Calculated properties

crystal & space group & method & remark & result \\
\hline
Pd2TiSb & P4/mmm & r²SCAN & - & avg. Bader charge (Pd) -0.62 e; avg. Bader charge (Ti) 1.44 e; avg. Bader charge (Sb) -0.19 e \\
CrPt2Zn & I4/mmm & r²SCAN & - & 11 component of the elastic stiffness tensor in Voigt notation 277 GPa; 12 component of the elastic stiffness tensor in Voigt notation 161 GPa; 13 component of the elastic stiffness tensor in Voigt notation 152 GPa; 33 component of the elastic stiffness tensor in Voigt notation 281 GPa; 44 component of the elastic stiffness tensor in Voigt notation 108 GPa; 66 component of the elastic stiffness tensor in Voigt notation 135 GPa \\
L21 Ni2FeAl & - & r²SCAN & - & D(EF) 0.96 per eV per atom \\
ordered AgTe0.2Se0.8 & P-1 & r²SCAN & - & DOS(EF) (with SOC) 0.13 per eV per atom \\
Y3Mg2VS8 & R-3m & r²SCAN & - & valence-band hole effective mass within the ab plane 8.3 m0; mh* (∥ c) 6.8 m0 \\
RbZn3(CO3)4 & R32 & r²SCAN & - & n(Rb 4p) per atom summed over filled states 6.0; DOS-weighted average of E − EF over occupied Rb 4p states -8.26 eV; n(Zn 3d) per atom summed over filled states 9.9; DOS-weighted average of E − EF over occupied Zn 3d states -4.44 eV; n(C 2p) per atom summed over filled states 1.4; DOS-weighted average of E − EF over occupied C 2p states -6.24 eV \\
Ca2Pd5Au2In & P4/mbm & r²SCAN & - & Ca-3d N(EF) per eV per Ca atom 0.18; Pd-4d N(EF) per eV per Pd atom 0.18; Au-5d N(EF) per eV per Au atom 0.059; In-5s N(EF) per eV per In atom 0.077; In-5p N(EF) per eV per In atom 0.69 \\
RhGe2 & C2/m & r²SCAN & metallic, and in good metals electrons carry most of the heat & K/G 1.98; longitudinal sound velocity 5.25 km s⁻¹; transverse acoustic velocity 2.89 km s⁻¹; average acoustic velocity 3.22 km s⁻¹; θ_Debye 379 K; minimum lattice thermal conductivity κ_min 0.96 W/mK \\
VZn7 & Fm-3m & r²SCAN & - & atomic volume 14 Å^3/atom \\
Sc6Ru5Ga & Immm & r²SCAN & - & reflectance (λ = 450 nm) 40 %; reflectance (λ = 550 nm) 45 %; reflectance (λ = 633 nm) 48 %; reflectance (λ = 650 nm) 49 % \\
CuTaPS5 & P-1 & r2SCAN+rVV10 & - & E_f -0.6 eV per atom \\
K2VF5·H2O & C2/c & r2SCAN+U & - & opposite-spin valence band edge below the VBM 3.24 eV; opposite-spin conduction band edge above the CBM 1.25 eV \\
BaAu6Al & R-3m & r²SCAN & - & shortest Au–Al bond length 2.52 Å; shortest Ba–Au bond length 3.43 Å \\
InVF6 & P-31c & r2SCAN+U & - & net magnetic moment μ 0.2 μB/atom \\
Ca2YPt7P3 & I-4m2 & r²SCAN & - & CIELAB lightness L* 78; colour parameter a* -2; CIELAB b* 6; CIELAB chroma C* 6 \\
Sc2Ru3Sn & P-3m1 & r²SCAN & - & atomic volume 16 Å^3/atom \\